CuInS<sub>2</sub>(110) [I-42d] with a ZnSiAs<sub>2</sub>(110) [I-42d] overlayer by r2SCAN+rVV10 -> W<sub>sep</sub> 1.55 J m⁻², shortest interfacial contact distance 2.21 Å, dipole-induced potential shift at the interface 0.0504 eV
AgInSe<sub>2</sub>(101) [I-42d] with a TiRe(110) [Pm-3m] overlayer, coincidence cell 2 by r2SCAN+rVV10 -> shortest interfacial contact distance 2.43 Å, dipole-induced potential shift at the interface -0.0235 eV
Pnma SrCaGe(001) on P-1 HfZrO4(001) [baddeleyite (001)] by r2SCAN+rVV10 with HSE06 band edges -> valence-band offset (film minus the substrate) 4.56 eV, conduction-band offset (film minus the substrate) 0.0501 eV
Cu(111) [Fm-3m] with a PtSn<sub>2</sub>(111) [Fm-3m] overlayer, coincidence cell 2 by r2SCAN+rVV10 -> W<sub>sep</sub> 1.94 J m⁻², shortest interfacial contact distance 2.63 Å, work function of the film minus that of the substrate -0.639 eV
C2/c Pd5B2(100) on P-3m1 Ge2Sb2Te5(0001) by r2SCAN+rVV10 -> shortest interfacial contact distance 2.56 Å, dipole-induced potential shift at the interface 0.00568 eV
Pm-3m FeNi3(110) on Fm-3m HfO2(110) by r2SCAN+rVV10 (remark: this method failed a lab check: work of separation) -> W<sub>sep</sub> 2.68 J m⁻²
Fm-3m NbN(100) on P63mc GaN(10-10) by r2SCAN+rVV10 with HSE06 band edges (remark: this method failed a lab check: a barrier's change between two metals on one substrate) -> barrier height Φ<sub>Bn</sub> 1.30 eV, barrier height Φ<sub>Bp</sub> 1.90 eV
Si(110) [Fd-3m] with a RbNdS<sub>2</sub>(10-11) [R-3m] overlayer by r2SCAN+rVV10 -> W<sub>sep</sub> 0.974 J m⁻², shortest interfacial contact distance 2.22 Å, dipole-induced potential shift at the interface -2.55 eV
InP(110) [F-43m] with a CuGaTe<sub>2</sub>(110) [I-42d] overlayer by r2SCAN+rVV10 -> W<sub>sep</sub> 1.34 J m⁻², shortest interfacial contact distance 2.22 Å, dipole-induced potential shift at the interface 0.00784 eV
Ca<sub>3</sub>AsN(100) [Pnma] with a NiSi<sub>2</sub>(110) [Fm-3m] overlayer by r2SCAN+rVV10 -> shortest interfacial contact distance 2.70 Å, dipole-induced potential shift at the interface 2.55 eV
In0.25Al0.25Ga0.5As/GaAs on GaAs(001) by HSE06 + SOC -> conduction-band offset (second layer minus the first layer) -0.0379 eV, valence-band offset (first layer minus the second layer) -0.0398 eV, calculated E<sub>g</sub>(first layer) 1.38 eV, calculated E<sub>g</sub>(second layer) 1.30 eV
IrSi on CdZnTe2(001) by r2SCAN -> interfacial energy 1.46 J m⁻²